DFT results

crystal & method & remark & one-step enthalpic barrier at 298 K, measured from the isolated reactants [kJ/mol] & one-step Gibbs free energy barrier at 298 K and 1 bar relative to the separated reactants [kJ/mol] & one-step Gibbs free energy barrier at 500 K and 1 bar relative to the separated reactants [kJ/mol] & one-step Gibbs free energy barrier at 700 K and 1 bar relative to the separated reactants [kJ/mol] \\
\hline
gas-phase reaction SiH3(NMe2) + NH3 → SiH2(NH2)(NMe2) + H2 & ωB97M-V//PBE0-D3(BJ) & not checked against measurements; the barrier from the reactants' complex may be much higher & 146.4 & 193 & 226 & 258 \\